Calculated properties

PBEsol gives SnPb2Se3 (space group P-3m1) a compression modulus of 54 GPa. r²SCAN gives V2CrFe9 (space group P4/mmm) (remark: doubtful) a calculated E_gap of 0.0 eV. r²SCAN gives YBa2Ag3O6 (space group P4/mmm) (at a pressure of 8 GPa) a mean density of states in a window of roughly ±0.4 eV centred on E_F of 0.101 states/eV per atom. CHGNet 0.3.0 (machine-learned potential) gives Mg2MoO5 (space group C2) a softest optical mode frequency at q = 0 (negative if unstable) of 73.19 cm-1. PBEsol gives TaAu2 (space group Immm) a softest optical mode frequency at q = 0 (negative if unstable) of 87.12 cm-1. AM05 gives LiTaO2 (space group P-6m2) a mean density of states in a window of roughly ±0.4 eV centred on E_F of 0.469 states/eV per atom. MACE-MPA-0 (machine-learned potential) predicts that Ti2CrAg (space group P4/mmm) (remark: doubtful: it relaxed to a cell whose proportions differ from the given one's by over 8%) has a c44 of 36.00 GPa, a Poisson's ratio from the Hill-averaged bulk and shear moduli of 0.344, a polycrystalline P-wave velocity of 4.850 km/s, a shear sound speed (polycrystalline) of 2.363 km/s and an elastic Debye temperature θ_D of 316.2 K. LDA predicts that AsS2 (space group C2/m) has a volume of 19 Å3/atom. EAM (force field) predicts that AuCu5 (space group P-62m) has a volume of 13 Å3/atom. PET-OMat-S+D3(BJ) (machine-learned potential) gives ZrSnS2Se2 (space group P-3m1) an E_form of -1.0 eV per atom. r²SCAN gives CaCrRh2 (space group P4/mmm) a magnetization M of 0.7 μB/atom. PBEsol predicts that CaZn7O12 (space group Im-3) has a mean density of states in a window of roughly ±0.4 eV centred on E_F of 0.839 states/eV per atom. HSE06 predicts that ordered BaS0.5Te0.5 (space group P4/nmm) has a calculated E_gap of 2.6 eV. r²SCAN predicts that TaW2 (space group Fd-3m) has a compression modulus of 270 GPa. LDA predicts that CuCoGe (space group P-62m) (remark: doubtful: it includes the strain energy of another functional's geometry) has an E_form of -0.1 eV per atom. PET-OMat-S (machine-learned potential) predicts that CaZrTeO6 (space group P312) has a compression modulus of 91 GPa. PBEsol gives Fe3As2O8 (space group P-1) a calculated E_gap of 0.0 eV. GAM gives TaW5Nb (space group Fmm2) a volume of 16 Å3/atom. rev-vdW-DF2 predicts that TaW3SSe7 (space group P3m1) has an E_form of -0.7 eV per atom. r²SCAN+D3(BJ) predicts that ordered Zr0.5Ti0.5Se2 (space group P2/m) (-1% biaxial strain parallel to (001)) has a cell parameter a of 6.027 Å, a unit cell dimension b of 3.633 Å, a c-axis length of 6.378 Å, a crystal density of 5.410 g/cm³, an average nearest-neighbor distance of 2.585 Å and a shortest Zr–neighbor distance in the first coordination shell of 2.661 Å. LDA predicts that ordered PbHgSe0.5Te1.5 (space group Pmm2) has a mean density of states in a window of roughly ±0.2 eV centred on E_F of 0.311 states/eV per atom. HSE06 predicts that NbVO5 (space group P4/nmm) (in the NbPO5 lattice) has a calculated E_gap of 3.1 eV. r²SCAN+rVV10 predicts that Rb3MnCl5 (space group I4/mcm) has a volume of 30 Å3/atom. r²SCAN+rVV10 predicts that Fe6C3N2 (space group R-3m) (at a pressure of 6 GPa) has a volume of 9 Å3/atom. HSEsol gives Rh5Ni (space group Cmmm) (in the Rh5Pt lattice) a calculated E_gap of 0.0 eV. r²SCAN+SOC predicts that Cu8Al (space group I4/mmm) has a mean density of states in a window of roughly ±0.2 eV centred on E_F of 0.312 states/eV per atom. PBEsol predicts that CoNi2Sn8 (space group P-1) has a mean density of states in a window of roughly ±0.4 eV centred on E_F of 0.484 states/eV per atom, a G_VRH of 29.16 GPa, a Young's modulus (Voigt–Reuss–Hill average) of 78.16 GPa, a Poisson's ratio from the Hill-averaged bulk and shear moduli of 0.340, a polycrystalline P-wave velocity of 3.888 km/s and a shear sound speed (polycrystalline) of 1.913 km/s. PBEsol gives Ag4AuIn3 (space group P2/m) (in the Ag4CuIn3 lattice) a mean density of states in a window of roughly ±0.2 eV centred on E_F of 0.249 states/eV per atom. PBEsol predicts that titanite-type CaGe2O5 (space group C2/c) (sheared by +3.6% between the [100] and [010] axes) has a calculated lowest direct band-gap energy E_dir of 2.688 eV. HSE06 gives MgCd2Zn3Te6 (space group P3m1) an E_form of -0.7 eV per atom. optB86b-vdW predicts that CsSnI2Br (space group Pmmm) (started as Pmmm) has a calculated E_gap of 1.6 eV. As measured, CsSnI2Br (phase not stated) has an optical gap of 1.37 eV (Tauc plot). optB88-vdW gives RbCrSnSe4 (space group P1) (67% unlike-species pairs, P1 ordering) a highest spin moment of any atom of 3.130 μB.